cesium lead iodide (CsPbI$_{3}$) (No. 221), under 2 GPa pressure by PBE => C44 3.80 GPa, Poisson's ratio (Hill) 0.335, isotropic aggregate V$_{P}$ 2.623 km/s, shear sound speed (polycrystalline) 1.306 km/s, Debye temperature Θ$_{D}$ from the average sound velocity 121.0 K